DFT results

r2SCAN molecular dynamics gives the recoil ejection of NH2 from the surface of AlN(10-10), with one NH2 on each top Al and one H on each top N (kick along the outward normal to the group NH2 as a whole, which has 1 N-Al bond to the surface and whose N lies 0.77 Å below the highest atom, 0.93 nm² cell at 0 K, one trajectory after a recoil of 5.448 eV) a magnetic moment summed over the atomic spheres of the NH2 at 6.89 fs of 0.00 μB, a magnetic moment summed over the atomic spheres of the NH2 at 14.95 fs of 0.00 μB, a magnetic moment summed over the atomic spheres of the NH2 at 25.42 fs of 0.00 μB, a magnetic moment summed over the atomic spheres of the NH2 at 38.92 fs of 0.46 μB, a magnetic moment summed over the atomic spheres of the NH2 at 55.42 fs of 0.55 μB and a magnetic moment summed over the atomic spheres of the NH2 at 73.42 fs of 0.54 μB.